Simulation summary

formula & symmetry & system & theory & theoretical minimum direct energy gap [eV] \\
\hline
Rb$_2$S$_4$SeTe & P1 & uniaxial [001] strain of +1.2% & HSE03+SOC & 1.826 \\